Calculated properties

RPBE against the same mixture relaxed again gives ordered Mg0.25Zn0.75Te (No. 121) (compare: mixture) an energy in RPBE above the mixture of its competing phases of 10 meV per atom.